First-principles data

With r2SCAN+rVV10, we obtain for Ag3Cu3Sn2 in Pmm2 (remark: doubtful: it includes the strain energy of another functional's geometry) an E_form of 0.08 eV atom⁻¹.